crystal	system	method	remark	result
oxygen vacancy with an added nitrogen atom near the interface of orthorhombic Hf<sub>0.5</sub>Zr<sub>0.5</sub>O<sub>2</sub>(100) deposited on amorphous Al<sub>2</sub>O<sub>3</sub>	0.7 Å deep in a-Al<sub>2</sub>O<sub>3</sub>, measured from interface 1	r2SCAN meta-GGA	one site in one model; a lower structure may be missing; not checked against measurements	passivation reaction energy (negative if exothermic) exchanging atoms with N2 molecules (Fermi level at mid-gap of orthorhombic Hf0.5Zr0.5O2) 1.50 eV; passivation reaction energy (negative if exothermic) from NH3, releasing 3/2 H2 (Fermi level at mid-gap of orthorhombic Hf0.5Zr0.5O2) 2.49 eV
defect complex of an oxygen vacancy and an added nitrogen atom near the a-Al<sub>2</sub>O<sub>3</sub>/a-InGaZnO<sub>4</sub> heterointerface	0.6 Å deep in a-Al<sub>2</sub>O<sub>3</sub>, measured from interface 1	HSE06 hybrid DFT	one site in one model; a lower structure may be missing; the passivant doesn't stay bonded at the defect; includes a wider rearrangement of the stack; an unsure charge correction; its depth differs with its charge; not checked against measurements	passivation reaction energy (negative if exothermic) exchanging atoms with N2 molecules (Fermi level at mid-gap of amorphous InGaZnO4) 1.31 eV; passivation reaction energy (negative if exothermic) from NH3, releasing 3/2 H2 (Fermi level at mid-gap of amorphous InGaZnO4) 2.42 eV